Calculated properties

compound  space group  method  mass density [g/cm^3]  energy above the lowest-energy combination of other phases [meV per atom]  cohesive energy [eV atom⁻¹]  density of states at the Fermi energy [per eV per atom]
Mn$_{3}$Al$_{5}$  I4/mmm, tetragonal  r²SCAN  4.42  -10  3.74  0.29
Hf$_{3}$Se  Cmcm, orthorhombic  r²SCAN  12.76  64  6.04  0.547